With r2SCAN, we obtain for IrPdPt2Si4 [Pm] a shortest Pt–X distance (X in the first shell) of 2.415 Å and a largest Pt–ligand distance in the first coordination shell of 2.960 Å.
With PBEsol, we obtain for La2Pd3PtAgGa3 [Cm] a shortest Pt–X distance (X in the first shell) of 2.502 Å and a largest Pt–ligand distance in the first coordination shell of 3.081 Å.
Calculations on Ga5MgPt4 [Cm] with r2SCAN yield a shortest Pt–X distance (X in the first shell) of 2.502 Å and a largest Pt–ligand distance in the first coordination shell of 3.080 Å.
Calculations on Au4Cr3Pt [P2/m] with PBEsol yield a shortest Pt–X distance (X in the first shell) of 2.800 Å and a largest Pt–ligand distance in the first coordination shell of 2.839 Å.
With PBEsol, we obtain for Fe4Ni3Pt [C2] a shortest Pt–X distance (X in the first shell) of 2.534 Å and a largest Pt–ligand distance in the first coordination shell of 2.589 Å.
Calculations on NiPt [P2/m] with PBEsol yield a shortest Pt–X distance (X in the first shell) of 2.521 Å and a largest Pt–ligand distance in the first coordination shell of 2.763 Å.
Calculations on NbPtS2Se2 [Pm] with r2SCAN+D3(BJ) yield a shortest Pt–X distance (X in the first shell) of 2.411 Å and a largest Pt–ligand distance in the first coordination shell of 2.559 Å.